Task: estimate the r2SCAN+U result for cubic CoSc2O4 (Fd-3m).
Answer: elastic constant C11 239 GPa, elastic constant C12 128 GPa and elastic constant C44 91.9 GPa

Task: estimate the r2SCAN meta-GGA result for CaRhSn3 (I4mm).
Answer: nearest-neighbour bond length d(Rh–Sn) 2.52 angstrom and nearest-neighbour bond length d(Ca–Sn) 3.45 angstrom

Task: estimate the r2SCAN+rVV10 result for triclinic C6H12MgO14P2 (P-1).
Answer: electron effective mass at 4° from the a axis 1.5 m₀ and conduction-band effective mass 5° off the ac-plane normal 11 m₀

Task: estimate the r2SCAN+rVV10 result for monoclinic In5Bi2Te (Cm).
Answer: avg. Bader vol. (In) 26.0 Å3, avg. Bader vol. (Bi) 33.0 Å3 and avg. Bader vol. (Te) 36.1 Å3

Task: estimate the r2SCAN+rVV10 result for monoclinic AgAtCl2 (C2/m).
Answer: formation energy per atom -0.47 eV atom⁻¹

Task: estimate the r2SCAN+rVV10 result for orthorhombic NaTlBr4 (Cmcm).
Answer: a-axis hole mass mh,a 0.69 m₀, b-axis hole effective mass 3.4 m₀ and effective hole mass along the crystallographic c axis 20 m₀

Task: estimate the r2SCAN+rVV10 result for orthorhombic Fr2Ag2TiSe4 (C222).
Answer: energy offset between the first and second valence bands 0.22 eV

Task: estimate the r2SCAN meta-GGA result for tetragonal Ba2Pt3AuGe4 (P-4m2).
Answer: Ba 5d partial density of states at the Fermi level per eV per Ba atom 0.51, Pt 5d partial density of states at the Fermi level per eV per Pt atom 0.31, Au 5d partial density of states at the Fermi level per eV per Au atom 0.16, Ge 4s partial density of states at the Fermi level per eV per Ge atom 0.041 and Ge 4p partial density of states at the Fermi level per eV per Ge atom 0.56

Q: What does r2SCAN+U shifted to the HSE06 gap give for CaYMo2O8 (I-4)?
A: The calculated onset energy in excess of the band gap Eg is 0.02 eV, the optical absorption edge at 10 μm⁻¹ (direct transitions only) is 1.75 eV, the coefficient of direct absorption for 589 nm light is 1.4 per μm and the ideal PCE at 0.5 μm absorber thickness (direct transitions only) is 16.9 %.

Task: estimate the r2SCAN meta-GGA result for monoclinic CaMg3Pt (P21/m).
Answer: volume 23.0 Å³ per atom

Q: What does r2SCAN+rVV10 give for triclinic C14H9Cl3N2 (P-1)?
A: The density of states effective mass for electrons is 11 m₀, the conduction band effective density of states Nc at 300 K is 9.3e+20 cm^-3, the energy difference between the first and second conduction bands is 0.08 eV, the hole mass is 7.4 m₀, the valence band DOS mass is 8.5 m₀ and the effective DOS Nv (T = 300 K) is 6.2e+20 cm^-3.

Task: estimate the r2SCAN+rVV10 result for monoclinic CrNbTe4 (P2/m).
Answer: zz component of the Cr electric-field-gradient tensor in its principal axis system 2.39 ×10²¹ V/m², EFG asymmetry parameter η at the Cr site 0.87, unsigned quadrupole coupling constant (QCC) of Cr 8.66 MHz, highest ν_NQR(Cr) 4.84 MHz, zz component of the Nb electric-field-gradient tensor in its principal axis system -6.60 ×10²¹ V/m² and EFG asymmetry parameter η at the Nb site 0.34

Task: estimate the r2SCAN meta-GGA result for tetragonal BaCu2Sn2 (I4/mmm).
Answer: real permittivity ε′ at 633 nm 2.1 and optical dielectric constant (imaginary part, 633 nm) 16

Task: estimate the r2SCAN meta-GGA result for tetragonal TiMo2B2 (P4/mbm).
Answer: R at λ = 450 nm 51 %, R at λ = 550 nm 56 %, R at λ = 633 nm 57 % and R at λ = 650 nm 57 %

Task: estimate the r2SCAN+rVV10 result for monoclinic Sn3AsSe6 (P21/m).
Answer: bulk modulus B0 31 GPa

Q: What does r2SCAN meta-GGA give for orthorhombic YAg4Ga2 (Cmmm)?
A: The CIELAB lightness L* is 85, the CIELAB a* is -2, the colour coordinate b* is 14 and the C* (CIELAB color) is 14.